Simulation summary

Cd₂SPo (I4̄2d), (1 1 0) facet, 4.4 Å thick film
functional: MS0
ionization energy: 5.53 eV

Y₃Ge₂ (P4/mbm), (1 0 1) facet, 5.5 Å thick film
functional: DFT-HSE06
work function: 3.20 eV

CsInBiH (P3m1), (112̄0) facet, 4.8 Å thick film
functional: DFT-HSE06
electron affinity: 2.28 eV

Cs₂TeO₂F₄ (C2/m), V_F⁰ center, supercell size: 36 atoms, reference: pure elements
functional: DFT-HSE06
remark: doubtful: it includes the strain energy of another functional's geometry
formation energy: 3.94 eV

Mg₂Si (Fm3̄m), (1 1 1) facet, 11.0 Å thick film
functional: HSE06@PBE
ionization energy: 3.57 eV

Ni₃GeSe₄ (I4̄2m), (1 0 0) facet, 8.1 Å thick film
functional: DFT-HSE06
density of states within about 0.2 eV of the Fermi level: 0.439 states/eV per atom

Na3BaCa2Sb2Bi (Amm2)
functional: DFT-PBEsol
formation energy: -0.78 eV/atom

BaPdNiGa (R3m), In substituting for Pd, 1 in 8
functional: DFT-HSE06
density of states within about 0.4 eV of the Fermi level: 0.437 states/eV per atom

RuAgO₄ (C2/c), Mn_Ru center, sublattice concentration 1/4
functional: PBEsol+DMFT
largest lasting moment of a d shell in the paramagnet: 0.242 μB
largest instantaneous moment of a d shell: 1.811 μB

V5Se2S2 (C2/m), (001) surface, 6.4 Å film
functional: DFT-r2SCAN
remark: doubtful
work function: 3.74 eV

Co₃Pt₅ (P4/mmm), Pd_Pt center (site 3 of 3), doped with 20% palladium
functional: r2SCAN+rVV10
density of states within about 0.4 eV of the Fermi level: 0.781 states/eV per atom
spin polarisation near the Fermi level: -56.32 %
net spin moment of the cell: 8.056 μB
largest spin moment on one atom: 2.248 μB

CdHgZn₂S₄ (I4̄)
functional: DFT-HSE06
calculated band gap: 1.99 eV

Mg₄Au₂In (R3̄m), Mgᵢ⁰ center, supercell size: 28 atoms, reference: pure elements
functional: DFT-PBEsol
formation energy: -0.02 eV

Pd₂In₃ (P3̄m1), (112̄0) facet, 9.1 Å thick film
functional: DFT-r2SCAN
density of states within about 0.2 eV of the Fermi level: 0.381 states/eV per atom

TiVO₄ (Pmma), (1 1 0) facet, 5.3 Å thick film
functional: DFT-PBEsol
mean distance to the nearest neighbour: 1.776 Å
distance between the film's outermost nuclei: 4.497 Å
shortest distance between two atoms: 1.693 Å

ordered Hf₀.₇₅Zr₂.₂₅O (R32)
functional: DFT-r2SCAN
density of states within about 0.4 eV of the Fermi level: 0.534 states/eV per atom